At the PBE0-D3(BJ) level, gaseous PdCl2 (remark: spin-orbit coupling is treated only roughly) shows a Pd-Cl distance (centre to ligand) of 2.206 Å, an intrinsic atomic orbital charge on the central Pd of 0.82 e and a Bader charge on the central Pd of 0.81 e.
At the r²SCAN with HSE06 band edges + a polaron self-interaction correction level, gallium-site magnesium in rhombohedral IGZO (#160) (remark: may be too deep; the host's gap may be too narrow; this method missed its lab check) shows a transition level above valence band (0/-1) of 0.83 eV and a transition level below conduction band (0/-1) of 2.19 eV.